DFT results

Crystal, Functional, Total energy change from the initial state [eV]
"Si: silicon with 2 N and 1 H added, in charge state +1, structure 7f8d68", PBEsol, -0.15